Simulation summary

GGA-PBEsol predicts that Bi on C's site in C [Fd-3m] (neutral, 1 unpaired electron) (remark: from a small supercell, whose images affect the defect strongly) has a minimum principal value of the onsite force-constant tensor Φ$_{ii}$ of the bismuth atom of 51.0 eV/Å², an on-site IFC of Bi (intermediate axis) of 52.4 eV/Å² and an on-site force constant of Bi along the stiffest direction of 52.6 eV/Å².